dangling orbital on arsenic back-bonded to one In and two Ga atoms close to where Al₂O₃ meets the In₀.₅Ga₀.₅As(110) surface, 0.6 Å into the In0.5Ga0.5As from interface 1, the upper (110) face of In0.5Ga0.5As against Al2O3 by HISS (remark: one site in one model; the defect moves or rebonds away from this site; a charge may be bound only by the small cell; the same calculation in HSE06 failed its lab check on Si and SiC) -> thermodynamic charge transition level ε(0/-1) referenced to the In₀.₅Ga₀.₅As valence band maximum 0.11 eV